Computed values

Calculations on PdGeTe (Pca2₁, orthorhombic) with DFT-r2SCAN yield a Pd 4d PDOS per atom integrated over occupied states of 9.1, a mean energy of the filled palladium 4d states measured from the Fermi level of -3.60 eV, a Ge 4s PDOS per atom integrated over occupied states of 1.6, a mean energy of the filled germanium 4s states measured from the Fermi level of -8.03 eV, a Ge 4p PDOS per atom integrated over occupied states of 2.5 and a mean energy of the filled germanium 4p states measured from the Fermi level of -2.99 eV.
With DFT-r2SCAN, we obtain for ZrZnIn (C2/m) an In 5p PDOS per atom integrated over occupied states of 2.7 and a mean energy of the filled indium 5p states measured from the Fermi level of -2.79 eV.
Calculations on Cs₂UI₄Cl₂ (C2/m, monoclinic) with r2SCAN+U yield a Cs 5p PDOS per atom integrated over occupied states of 6.0, a band center ε_5p − E_VBM of occupied Cs states of -7.60 eV, a U 6d PDOS per atom integrated over occupied states of 2.3, a U 5f PDOS per atom integrated over occupied states of 2.8, a band center ε_5f − E_VBM of occupied U states of -0.84 eV and an I 5p PDOS per atom integrated over occupied states of 5.4.
With r2SCAN+rVV10, we obtain for C₆H₁₂N₂O₄Pd (P1̄, triclinic) a C 2p PDOS per atom integrated over occupied states of 2.6, a band center ε_2p − E_VBM of occupied C states of -5.26 eV, an O 2p PDOS per atom integrated over occupied states of 4.7 and a band center ε_2p − E_VBM of occupied O states of -3.34 eV.